Calculated properties

| Formula | Space group | Theory | Calculated band gap [eV] |
|---|---|---|---|
| CoNi$_{3}$Pt$_{2}$ | Cm | GGA-PBEsol | 0.0 |
| CdBe2Se3 | Cc | MS2 | 2.8 |